First-principles data

## *MoO₂I₂ → *MoOI₂ + *O on Mo(321) predosed with aluminum to 5.4 atoms nm⁻², simulation cell of 1.11 nm² in the surface plane
rev-vdW-DF2 results
stretched Mo-O bond length in the TS geometry (bond breaking): 2.67 Å
TS imaginary mode frequency with a frozen slab (absolute value): 37 1/cm
net Bader charge of the adsorbate at the transition state: -3.39 e
ZPE correction to Ea,fwd: -0.02 eV